[scalar-relativistic r2SCAN] Fe + Cs system (two neutral atoms in free space), lowest-energy electronic solution found, interaction potential in units of the bare nucleus–nucleus Coulomb energy (remark: not checked against measurements): V(r)/[Z₁Z₂e²/(4πε₀r)] at a separation of 0.3 Å = 0.128, V(r)/[Z₁Z₂e²/(4πε₀r)] at a separation of 0.35 Å = 0.101, V(r)/[Z₁Z₂e²/(4πε₀r)] at a separation of 0.4 Å = 0.0807, V(r)/[Z₁Z₂e²/(4πε₀r)] at a separation of 0.45 Å = 0.0648, V(r)/[Z₁Z₂e²/(4πε₀r)] at a separation of 0.5 Å = 0.0514, V(r)/[Z₁Z₂e²/(4πε₀r)] at a separation of 0.6 Å = 0.0333
[r2SCAN+rVV10] phenol adsorbed on fluorinated α-Al2O3(0001), with 15.3 bridging F per nm², 0.73 intact molecules per nm²: substrate deformation energy E_def,sub = 0.01 eV, deformation energy of the adsorbate = 0.00 eV, adsorbate-surface interaction energy E_int at the adsorbed geometry = -0.48 eV, non-local van der Waals contribution to the adsorption energy = -0.33 eV
[ωB97M-V//r2SCAN+rVV10] a-SiO2 (4.1 OH/nm²), reaction O-H* + Hf(NEtMe)4 → O-Hf(NEtMe)3* + HNEtMe (Hf(NEtMe)4 = tetrakis(ethylmethylamido)hafnium) at a full inhibitor layer of butylphosphonic acid (bound by BuPO3H2 + OH* → PC4H10O3* + H2O; 3.4 per nm²), less one molecule per cell,, 1.45 nm² of surface per supercell (remark: not checked against measurements; an unconfirmed saddle; one patch of a glass that a learned potential made; the slab has a lower form): transition-state energy referenced to the reactants at infinite separation = -1.17 eV, energy barrier with respect to the adsorbed state = 0.70 eV
[RPBE on rescaled r2SCAN geometries] AlNi (Pm-3m), sulfur trapped by the aluminum vacancy (remark: not checked against measurements; the lone vacancy reconstructs, with one Ni atom moved from its own site to a site of Al): common logarithm of the vacancy content per matrix atom that puts half of the S in S–vacancy complexes at 100 °C = -45.6, common logarithm of the vacancy content per matrix atom that puts half of the S in S–vacancy complexes at 400 °C = -25.3, common logarithm of the vacancy content per matrix atom that puts half of the S in S–vacancy complexes at 800 °C = -16.0